Formula & Symmetry & Case & experimental value & Functional & Remark & Result \\
\hline
ordered Ga₀.₈₇₅Al₀.₁₂₅As & Pm & N substitutional on As (site 1 of 6), substitution level 1/16 & - & LDA & doubtful: it includes the strain energy of another functional's geometry & energy of substitution 0.39 eV \\
ordered Hf₀.₇₅Zr₀.₂₅SnSe₄ & - & 2D form & - & PBEsol & - & formation energy from the elements -0.77 eV per atom \\
Ti2GaAl & Pmmm & - & - & r2SCAN & without LO-TO splitting & highest Γ-point phonon frequency 322 cm⁻¹ \\
rock-salt zirconium mononitride(0 0 1) slab & - & 11.4 Å thick & ZrN (Fm-3m): work function 3.9 eV & PW91 & - & workfunction 2.32 eV \\
Fe₃NiB₂ & Fmm2 & - & - & PET-OMat-S (machine-learned potential) & - & formation energy from the elements -0.27 eV per atom \\
ordered Ga₀.₇₅Al₀.₂₅N & Pm & neutral missing N atom (site 1 of 4), 32-atom simulation cell, with respect to the elemental phases & - & LDA & doubtful: it includes the strain energy of another functional's geometry & ΔEf 5.19 eV \\
SbGe₂ & P2 & - & - & PBEsol & - & DOS near EF (about ±0.4 eV) 0.443 states/eV per atom \\
TaNb3N4 & P-6m2 & (11-20) surface, 7.4 Å film & - & PBE & - & workfunction 3.97 eV \\